- SiHCH2CHCH2* dissociation into CH2CHCH2* and SiH* on the Co/Si-terminated CoSi(100) surface: r2SCAN+rVV10//rev-vdW-DF2 (remark: the same calculation in rev-vdW-DF2 missed its lab check; the slab's lower magnetic state isn't used) E_a from the adsorbed reactant 1.00 eV
- the gas-phase ion-pair formation e⁻ + OsO2Cl → OsO2⁺ + Cl⁻ + e⁻: CCSD(T)//ωB97X-D3(BJ) (remark: not checked against measurements; some of this molecule's thresholds have a large triples correction) minimum energy thermochemically required for the reaction at 0 K 10.38 eV
- clean (0001) facet of Ru, reaction Ru(tmm)(CO)3 → C7H5O3Ru* + H* (by C-H scission; Ru(tmm)(CO)3 = tricarbonyl(trimethylenemethane)ruthenium) at a full inhibitor layer of pivalic acid (bound by tBuCOOH → C5H9O2* + ½ H2; 3.8 per nm²), 1.57 nm² supercell: optB88-vdW//r2SCAN+rVV10 (remark: not checked against measurements; the inhibitors move aside, over an unknown barrier; the top may be a constrained point on the way into the layer) ΔE‡ relative to the separated reactants 1.14 eV, ΔE‡ shift of the TS level by the inhibitor (inhibited − uninhibited, best site on each) 3.86 eV
- aqueous [Fe(C6H4O2)(H2O)4]⁺/[Fe(C6H4O2)(H2O)4] redox couple, ligand, in any protonation state: catecholate: ωB97M-V/SMD//B3LYP-D4 with no outer waters and a literature proton hydration energy (remark: this method missed its lab check; the method's mean absolute error on like measurements is 0.49 V; a ligand is largely a radical, so the oxidation state is only formal) standard potential E° vs. SHE 0.26 V